When the barium hafnium sulfide Ba2HfS4 (space group P21/m, no. 11) is calculated with r2SCAN+rVV10, the field gradient Vzz (Hf) is 10.2 ×10²¹ V/m², the field gradient's asymmetry (Hf) is 0.28, the quadrupole coupling size (Hf) is 831 MHz and the highest NQR line (Hf) is 177 MHz.
When the Mg-Pd-In compound Mg5Pd6In (space group Immm, no. 71) is calculated with DFT (r2SCAN), the mean Bader charge (Mg) is 1.59 e, the mean Bader charge (Pd) is -1.39 e and the mean Bader charge (In) is 0.42 e.
When the cobalt tin sulfide Co2Sn3S3 (space group R-3, no. 148) is calculated with DFT (r2SCAN), the elastic constant (C15) is 1.2 GPa.
We ran DFT (r2SCAN) on RbAlO2 (rubidium aluminate) (space group Fd-3m, no. 227) and found that its electron density of states mass is 0.40 m_e, its effective density of conduction states at 300 K is 6.3e+18 per cm³, its distance to the next conduction band is 2.71 eV, its hole mass is 2.0 m_e, its hole density of states mass is 11 m_e and its effective density of valence states at 300 K is 8.9e+20 per cm³.
We ran DFT (r2SCAN) on Zr2ZnSi2 (space group C2/m) and found that its mean Bader charge (Zr) is 1.35 e, its mean Bader charge (Zn) is -0.38 e and its mean Bader charge (Si) is -1.16 e.
When V6Ga2P (space group P-62m) is calculated with DFT (r2SCAN), the bulk modulus is 112 GPa.
We ran r2SCAN+rVV10 on NiGePoO (space group P4/nmm) and found that its sizes of spin moments (with spin-orbit coupling, Ni) is 0.24 μB and its net spin moment (with spin-orbit coupling) is 0.26 μB per formula unit.
We ran r2SCAN+U on the scandium chromium vanadium oxide Sc2CrVO6 (space group R3, no. 146) and found that its energy above hull is 36 meV/atom and its density is 4.48 g/cm³.
We ran DFT (r2SCAN) on the Sc-Hf-Al compound ScHf2Al2 (space group P4/mbm, no. 127) and found that its colour CIELAB (L*) is 72, its colour CIELAB (a*) is 3, its colour CIELAB (b*) is 5 and its colour CIELAB (C*) is 5.
When the lanthanum palladium platinum silicide La2PdPt4Si3 (space group P-4m2, no. 115) is calculated with DFT (r2SCAN), the density is 11.1 g/cm³.
When C12H20O2 (space group P21, no. 4) is calculated with hybrid DFT (HSE06), the computed band gap is 5.78 eV.
When NbHPo2 (space group R3m, no. 160) is calculated with r2SCAN+rVV10, the computed band gap is 0.75 eV.
We ran DFT (r2SCAN) on Na2AcNpO6 (space group P21/c) and found that its field gradient Vzz (Np) is 12.2 ×10²¹ V/m² and its field gradient's asymmetry (Np) is 0.63.
When the Y-Ir-Al compound Y2Ir2Al (space group C2/c, no. 15) is calculated with DFT (r2SCAN), the width of hyperbolic range is 0.00 eV and the mean interband ε2 from 800 to 2500 nm is 37.
We ran DFT (r2SCAN) on Na2LiBO3 (space group C2, no. 5) and found that its volume is 10.6 Å³ per atom.
We ran DFT (r2SCAN) on MgZn4Bi (space group F-43m) and found that its states at Fermi level with spin-orbit coupling is 0.29 per eV per atom.
We ran r2SCAN + spin-orbit coupling on the francium lithium actinium bromide Fr2LiAcBr6 (space group Fm-3m, no. 225) and found that its valence spin splitting is 0.00 meV, its valence spin splitting coefficient α is 0.00 eV Å, its conduction spin splitting is 0.00 meV and its conduction spin splitting coefficient α is 0.00 eV Å.
When Al2CTe (space group I-42d) is calculated with DFT (r2SCAN), the gap slope with pressure is -15.1 meV/GPa, the computed gap slope with log volume is 1.46 eV, the computed least direct gap slope with log volume is 1.46 eV and the hydrostatic bulk modulus is 96.1 GPa.
When the Zr-Pd compound Zr3Pd4 (space group R-3, no. 148) is calculated with DFT (r2SCAN), the states at the Fermi level per eV per atom of its element (Zr 4d) is 0.78 and the states at the Fermi level per eV per atom of its element (Pd 4d) is 0.14.
We ran r2SCAN+rVV10 on the strontium hafnium selenide Sr2HfSe4 (space group Pbam, no. 55) and found that its shear modulus is 27.4 GPa, its Young's modulus is 69.7 GPa, its Poisson ratio is 0.27, its density is 5.70 g/cm³, its hydrostatic bulk modulus is 50.6 GPa and its universal anisotropy index is 0.36.
We ran DFT (r2SCAN) on the zirconium gallium phosphide Zr3GaP (space group Cmcm, no. 63) and found that its mean Bader basin volume (Zr) is 17.2 Å³, its mean Bader basin volume (Ga) is 26.1 Å³ and its mean Bader basin volume (P) is 23.2 Å³.
When CuSO4 (copper sulphate) (space group P-1, no. 2) is calculated with DFT (r2SCAN), the hole mass (at 11° from [101]) is 1.8 m_e, the hole mass (at 20° from [1−10]) is 3.2 m_e and the hole mass (at 13° from [11−1]) is 4.3 m_e.
We ran r2SCAN+rVV10 on the Mössbauer signal from 193Ir nuclei in sodium iridium bromide Na3IrBr6 (space group P21/c, no. 14) and found that its isomer shift against Ir metal (Ir) is -2.07 mm/s.
We ran r2SCAN+U on Mn7SbO8(AsO4) (space group Imma, no. 74) and found that its gap slope with pressure is -9.3 meV/GPa, its computed gap slope with log volume is 1.25 eV, its computed least direct gap slope with log volume is 1.42 eV, its log moment slope with log volume is 0.10 and its hydrostatic bulk modulus is 135 GPa.